DFT results

Formula & Space group & Functional & Result \\
\hline
Rb₂U₃O₈(IO₃)₄ & P1̄, No. 2 & r²SCAN shifted to the HSE06 gap & refractive index at 589 nm (nearly perpendicular to the ab plane) 1.84; refractive index at 589 nm (at 33° from b) 1.97; refractive index at 589 nm (at 35° from a) 2.00 \\
Cs2NaAu3(CN)6 & P63/mmc & r²SCAN shifted to the HSE06 gap & refractive index at 589 nm (across c) 1.87; refractive index at 589 nm (along c) 2.04 \\
AcI3 & P63/m & r²SCAN+rVV10 shifted to the HSE06 gap & refractive index at 589 nm (across c) 2.24; refractive index at 589 nm (along c) 2.29 \\
SiC₃H₉Cl & P2₁/m, No. 11 & r²SCAN+rVV10 shifted to the HSE06 gap & refractive index at 589 nm (along c) 1.56; refractive index at 589 nm (along b) 1.57; refractive index at 589 nm (along a) 1.61 \\
ThTa₄O₁₂ & I4/mmm, No. 139 & r²SCAN shifted to the HSE06 gap & refractive index at 589 nm (across c) 2.12; refractive index at 589 nm (along c) 2.28 \\
CsNaPaCl₆ & P3̄1c, No. 163 & r²SCAN+rVV10 shifted to the HSE06 gap & refractive index at 589 nm (across c) 1.59; refractive index at 589 nm (along c) 1.58 \\
C₂H₈CdCl₃N & P2₁/c, No. 14 & r²SCAN+rVV10 shifted to the HSE06 gap & refractive index at 589 nm (perpendicular to the bc plane) 1.70; refractive index at 589 nm (along b) 1.71; refractive index at 589 nm (along c) 1.73 \\
Na3Fe2O6 & C2 & r²SCAN+U shifted to the HSE06 gap & refractive index at 589 nm (at 48° from c) 2.30; refractive index at 589 nm (at 29° from a) 2.62; refractive index at 589 nm (along b) 3.34 \\
scheelite CsRuO₄ & - & r²SCAN shifted to the HSE06 gap & refractive index at 589 nm (across c) 1.85; refractive index at 589 nm (along c) 1.90 \\
K₃Sr₂PaS₆ & C2/m, No. 12 & r²SCAN+rVV10 shifted to the HSE06 gap & refractive index at 589 nm (perpendicular to the ab plane) 2.09; refractive index at 589 nm (along b) 2.16; refractive index at 589 nm (along a) 2.16 \\
C₈H₁₂O₂ & P2₁/c, No. 14 & r²SCAN+rVV10 shifted to the HSE06 gap & refractive index at 589 nm (at 11° from a) 1.62; refractive index at 589 nm (at 31° from c) 1.65; refractive index at 589 nm (along b) 1.65 \\
C19H18FNO & P21 & r²SCAN+rVV10 shifted to the HSE06 gap & refractive index at 589 nm (along c) 1.69; refractive index at 589 nm (along b) 1.82; refractive index at 589 nm (perpendicular to the bc plane) 1.84 \\
bismuthyl nitrate & Aem2, No. 39 & r²SCAN+rVV10 shifted to the HSE06 gap & refractive index at 589 nm (along a) 2.10; refractive index at 589 nm (along b) 2.19; refractive index at 589 nm (along c) 2.03 \\
C₆H₁₃CdNO₉ & P2₁, No. 4 & r²SCAN+rVV10 shifted to the HSE06 gap & refractive index at 589 nm (at 16° from a) 1.59; refractive index at 589 nm (at 36° from c) 1.62; refractive index at 589 nm (along b) 1.63 \\
Ba₃AgF₇ & Cmcm, No. 63 & r²SCAN shifted to the HSE06 gap & refractive index at 589 nm (along a) 1.60; refractive index at 589 nm (along b) 1.58; refractive index at 589 nm (along c) 1.59 \\
C14H9CuNO5 & P21 & r²SCAN+rVV10 shifted to the HSE06 gap & refractive index at 589 nm (along b) 1.82; refractive index at 589 nm (along a) 1.83; refractive index at 589 nm (perpendicular to the ab plane) 1.91 \\
C₁₄H₈N₆S₂ & P1̄, No. 2 & r²SCAN+rVV10 shifted to the HSE06 gap & refractive index at 589 nm (at 37° from c) 1.87; refractive index at 589 nm (at 32° from b) 2.02; refractive index at 589 nm (at 23° from a) 2.21 \\
C₈H₈O₃ & P1̄, No. 2 & r²SCAN+rVV10 shifted to the HSE06 gap & refractive index at 589 nm (at 24° from a) 1.51; refractive index at 589 nm (at 33° from c) 1.91; refractive index at 589 nm (at 48° from b) 2.08 \\
Na₃Tm₃TeSe₈ & R3̄m, No. 166 & r²SCAN+rVV10 shifted to the HSE06 gap & refractive index at 589 nm (across c) 3.58; refractive index at 589 nm (along c) 2.83 \\
NaSrCrF6 & P21/c & r²SCAN+U shifted to the HSE06 gap & refractive index at 589 nm (at 43° from a) 1.47; refractive index at 589 nm (along b) 1.47; refractive index at 589 nm (at 47° from c) 1.48 \\
CuTaO₃ & C2/m, No. 12 & r²SCAN shifted to the HSE06 gap & refractive index at 589 nm (along b) 2.19; refractive index at 589 nm (at 14° from a) 2.25; refractive index at 589 nm (at 13° from c) 2.35 \\
KAgCeBr₆ & P3̄1c, No. 163 & r²SCAN+rVV10 shifted to the HSE06 gap & refractive index at 589 nm (across c) 2.62; refractive index at 589 nm (along c) 2.16 \\
K2Ni(C4O2S2)2·2H2O & P21/c & r²SCAN+rVV10 shifted to the HSE06 gap & refractive index at 589 nm (at 38° from a) 1.64; refractive index at 589 nm (along b) 2.15; refractive index at 589 nm (at 39° from c) 2.42 \\
Fr₂NiPo₂ & Immm, No. 71 & r²SCAN+rVV10 shifted to the HSE06 gap & refractive index at 589 nm (along a) 6.09; refractive index at 589 nm (along b) 3.62; refractive index at 589 nm (along c) 2.39 \\
Na₂CaRuCl₈ & P2/m, No. 10 & r²SCAN+rVV10 shifted to the HSE06 gap & refractive index at 589 nm (along b) 2.03; refractive index at 589 nm (at 15° from c) 2.08; refractive index at 589 nm (at 16° from a) 2.84 \\
FrK₃H₄ & I4/mmm, No. 139 & r²SCAN+rVV10 shifted to the HSE06 gap & refractive index at 589 nm (across c) 1.72; refractive index at 589 nm (along c) 1.70 \\
NaHfVSe₄ & Cm, No. 8 & r²SCAN+rVV10 shifted to the HSE06 gap & refractive index at 589 nm (at 8° from a) 2.59; refractive index at 589 nm (nearly perpendicular to the ab plane) 2.99; refractive index at 589 nm (along b) 3.16 \\
CaSiCl & R-3m & r²SCAN+rVV10 shifted to the HSE06 gap & refractive index at 589 nm (across c) 3.30; refractive index at 589 nm (along c) 2.71 \\
SrYAuTeSe₂ & Cmcm, No. 63 & r²SCAN+rVV10 shifted to the HSE06 gap & refractive index at 589 nm (along a) 3.16; refractive index at 589 nm (along b) 3.07; refractive index at 589 nm (along c) 3.22 \\
CsMgCoH₆ & P312, No. 149 & r²SCAN shifted to the HSE06 gap & refractive index at 589 nm (across c) 1.81; refractive index at 589 nm (along c) 1.80 \\
C₁₂H₁₂Cl₄N₂Pt & P1̄, No. 2 & r²SCAN+rVV10 shifted to the HSE06 gap & refractive index at 589 nm (at 46° from c) 1.73; refractive index at 589 nm (at 38° from b) 2.09; refractive index at 589 nm (nearly perpendicular to the bc plane) 2.51 \\
CuPdF₅ & Immm, No. 71 & r²SCAN shifted to the HSE06 gap & refractive index at 589 nm (along a) 2.43; refractive index at 589 nm (along b) 1.68; refractive index at 589 nm (along c) 1.43 \\